Simulation summary

Within GGA-PBE, Sn3SiGe2C2 in Cmm2 is found to have a V/N of 20.4 Å^3/atom.
Within GGA-PBEsol, orthorhombic NiCoGeSi in Pmc21, no. 26 is found to have a V/N of 12.3 Å^3/atom.